Calculations on a near-interface V_O–H defect in the a-SiO<sub>2</sub>/β-Ga<sub>2</sub>O<sub>3</sub>(-201) stack (β-Ga<sub>2</sub>O<sub>3</sub>, 1.0 Å from interface 1) with TASK (remark: one site in one model; a metastable level in HSE06; the passivant doesn't stay bonded at the defect; its depth differs with its charge; the same calculation in HSE06 missed its lab check) yield an ε(+1/0) − E<sub>VBM</sub>(β-Ga<sub>2</sub>O<sub>3</sub>) of 4.14 eV. With HISS, we obtain for interstitial O close to the a-Al<sub>2</sub>O<sub>3</sub>/(-201)-oriented β-Ga<sub>2</sub>O<sub>3</sub> interface (0.7 Å into the β-Ga2O3 from interface 1, bonded to 3 Ga at charge +1, bonded to 3 Ga at charge -2) (remark: one site in one model; a metastable level in HSE06; the defect moves or rebonds away from this site; its depth differs with its charge; the same calculation in HSE06 missed its lab check) an ε(0/-1) − E<sub>VBM</sub>(β-Ga<sub>2</sub>O<sub>3</sub>) of 4.83 eV.